Simulation summary

According to HSE06 on r²SCAN geometries, an In atom (bonded to 5 O; 3.19 Å from the defect) at an O vacancy holding one H (charge +1; as H on metal; the missing O was bonded to 1 In, 1 Ga and 1 Zn; nearest metals Zn at 2.0 Å, Ga at 2.0 Å, In at 2.5 Å, Ga at 2.7 Å and Ga at 3.1 Å) in amorphous InGaZnO4 (remark: such values missed their lab check, which had only other elements; a learned potential made the glass) has a C_Q (e²qQ/h) of ¹¹⁵In of -232 MHz.